Calculated properties

When the Zr–Zr complex (Zr_{Hf}–Zr_{Hf}) in monoclinic hafnium oxide in P2_1/c (net spin 0 μB at charge 0 and 1 μB at charge -1) is calculated with DD-r2SCAN (remark: such values missed their lab check), the E_opt (vertical), electron photoionization to the conduction band from charge -1 is 1.58 eV.
We ran HSE06 on Ti on Hf's site in HfSiO4 in I41/amd (charge +1, spin 1/2, about C1 symmetry, nucleus: Ti with 7 O at 1.93 to 2.23 Å, part of the defect, 2.82 Å from the atom with the most spin) and found that its Voronoi spin population of the atom is -0.007 electrons, its PAW-sphere p spin population of the atom is -0.001 electrons and its N_d↑ − N_d↓ in the atom's PAW sphere is -0.007 electrons.
When an In atom (bonded to 6 O; 3.62 Å from the defect) at an O vacancy with one H 2.7 Å away (charge -1; as H on metal; the missing O was bonded to 1 In and 2 Ga; the metals nearest to the vacant site are Ga at 0.8 Å, In at 2.3 Å, Ga at 2.8 Å, Ga at 3.2 Å and Ga at 3.5 Å) in amorphous In-Ga oxide (In:Ga = 1:2) is calculated with r²SCAN (remark: such values missed their lab check, which had only other elements; a learned potential made the glass; metals trap two of the electrons, and in HSE06 such forms are almost never as stable as charge +1), the ¹¹⁵In nuclear quadrupole coupling constant (C_Q) is 142 MHz and the EFG tensor asymmetry is 0.73.
We ran HSE06 on N on C's site next to Si on C's site in C in Fd-3m (charge 0, spin 1/2, about Cs symmetry, nucleus: N with 2 C at 1.44 Å and 1 Si at 1.65 Å, part of the defect, 2.04 Å from the atom with the most spin) (remark: the sign means little, as η is near 1) and found that its ¹⁴N nuclear quadrupole coupling constant is -4.09 MHz and its asymmetry parameter of the electric-field-gradient (EFG) tensor is 0.94.
When gaseous NiCl2(py) (name: dichloro(pyridine)nickel) is calculated with G0W0@ωB97X-D3(BJ)//ωB97X-D3(BJ) (remark: not checked against measurements), the binding energy of the occupied level numbered 7 from the HOMO, degenerate sets counted once is 11.0 eV, the binding energy of the occupied level numbered 8 from the HOMO, degenerate sets counted once is 11.2 eV, the binding energy of the occupied level numbered 9 from the HOMO, degenerate sets counted once is 11.3 eV, the binding energy of the occupied level numbered 10 from the HOMO, degenerate sets counted once is 11.3 eV, the binding energy of the occupied level numbered 11 from the HOMO, degenerate sets counted once is 11.4 eV and the binding energy of the occupied level numbered 12 from the HOMO, degenerate sets counted once is 11.6 eV.
We ran r2SCAN+rVV10 on a short-circuited metal-insulator-metal stack (metal: Pt(111), insulator: wurtzite Al0.67Sc0.33N(0001)) (8 cation planes thick, ordered alloy with zigzag chains of the rarer cation, fcc Pt strained to fit the film, abrupt single-domain model, polarized from bottom to top, with one N vacancy in the layer of cation plane 6 from the bottom, one per 55 Å², neutral cell, planes counted from the interface that the polarization points away from) (remark: not checked against measurements) and found that its band shift due to the defect at cation plane 7, relative to E_F is -0.46 eV and its band shift due to the defect at cation plane 8, relative to E_F is -0.21 eV.
We ran HSE06 on Ag at the Si position (Ag_{Si}) in β-silicon carbide (3C polytype, charge -2, spin 1/2, about C3v symmetry, nucleus: Si with 4 C at 1.82 to 1.90 Å, 4.97 Å from the atom with the most spin, mean of 3 alike) (remark: the isotropic part lacks core polarization) and found that its ²⁹Si A-tensor principal component of least magnitude is -2.61 MHz, its intermediate-magnitude principal value of the ²⁹Si hyperfine tensor is -2.79 MHz and its silicon-29 hyperfine interaction along the principal axis of strongest coupling is -5.17 MHz.
When an O atom (bonded to 4 In; 3.18 Å from the defect) at an O vacancy with one H 2.1 Å away (charge -1; as H on metal; the missing O was bonded to 3 In and 1 Zn; the metals nearest to the vacant site are In at 1.6 Å, In at 1.8 Å, Zn at 2.4 Å, In at 2.8 Å and In at 3.5 Å) in amorphous In-Ga-Zn oxide (In:Ga:Zn = 10:1:1) is calculated with LAK on r2SCAN geometries (remark: such values missed their lab check; a learned potential made the glass; it may ionize in a larger cell; metals trap two of the electrons, and in HSE06 such forms are almost never as stable as charge +1; the sign means little, as η is near 1), the ¹⁷O quadrupolar coupling constant C_Q is 1.27 MHz.
We ran transition-state theory on rev-vdW-DF2 with r2SCAN+rVV10's prefactor on a Pb monomer on bare GaN(10-10) (remark: the same calculation in r2SCAN+rVV10 missed its lab check on barriers; assumes that the spin changes freely along the path; the prefactor is assumed, and may be tenfold off) and found that its per-path rate constant for hopping in the lowest-barrier direction at 25 °C is 3.8e+06 s⁻¹, its per-path rate constant for hopping in the lowest-barrier direction at 100 °C is 5.3e+07 s⁻¹, its per-path rate constant for hopping in the lowest-barrier direction at 250 °C is 1.1e+09 s⁻¹ and its per-path rate constant for hopping in the lowest-barrier direction at 400 °C is 5.9e+09 s⁻¹.
When the reaction Al(N(CH3)2)2(CH3O)* → Al(N(CH3)2)2* + CH3O* on Al-terminated D023-ZrAl3(110) is calculated with harmonic transition-state theory on rev-vdW-DF2 (remark: this method missed its lab check on barriers), the log10 of the forward rate coefficient in s⁻¹ at 200 °C is 5.9, the log10 of the forward rate coefficient in s⁻¹ at 300 °C is 7.3, the log10 of the forward rate coefficient in s⁻¹ at 400 °C is 8.3, the common logarithm of the rate constant of the back reaction in s⁻¹ per site, at 300 °C and unit coverages is 7.0 and the reactive sticking coefficient at 300 °C (log10) is 0.0.
We ran PBEsol on HfO2 (polar orthorhombic, No. 29) doped with Sr and Ta on 3.12% and 6.25% of the cation sites respectively (stress-free, one quasi-random Hf29Ta2SrO64 cell, single domain, axis 1 the long one and 3 along the polarization as counted from fluorite) (remark: not checked against measurements) and found that its piezoelectric coefficient e33 is -1.33 C m⁻², its piezoelectric coefficient e31 is -1.66 C m⁻², its piezoelectric coefficient e32 is -1.40 C m⁻², its piezoelectric coefficient e15 is -0.21 C m⁻² and its piezoelectric coefficient e24 is 0.73 C m⁻².
When the protolytic elimination of HCl from SiHClI2 + HI to form SiHI3 in the gas phase is calculated with ωB97X-D3(BJ), the Δ‡S at 298 K and 1 bar (singlet PES, referenced to separated reactants) is -143.9 J/(mol K) and the ΔZPE‡ (singlet, relative to separated reactants) is 0.7 kJ/mol.
When Si on As's site at the As core of the 90° Shockley partial in aluminum arsenide (AlAs) in F-43m (Burgers vector 1/6⟨112⟩, line along ⟨110⟩, glide plane (111), core structure: glide set, with the double-period reconstruction, one defect per 16.1 Å of line) is calculated with r²SCAN (remark: not checked against measurements), the ε(0/-1) − E_VBM in the bulk is 0.19 eV.
When In_Ru substitutional defect in amorphous Ru72B28 (mean over sites) is calculated with r²SCAN (remark: a learned potential made the glass), the Bader charge on the In atom is 0.70 e, the Bader region volume of the In atom is 13.5 Å3, the local magnetic moment of In is 0 μB and the separation of the indium atom from its closest neighbor is 2.46 angstrom.
When dissociation of adsorbed Al(C2H5)3I into adsorbed Al(C2H5)2I and C2H5 on Al/Cu-terminated η2-CuAl(001) (axis setting b < c < a) is calculated with rev-vdW-DF2 (remark: this method puts whole depositions too far uphill), the surface reaction energy ΔE, each adsorbate in its own cell is -0.79 eV.
We ran HSE06 (partly with r2SCAN force constants) + T-matrix on F on N's site in BN in F-43m (charge +2) (remark: not checked against measurements; the defect's scattering is probably a little low; a charged defect's resonance can depend on the cell's size) and found that its lowest resonant phonon-scattering frequency, sharp or broad, from the scattering phase shifts is 6.0 THz.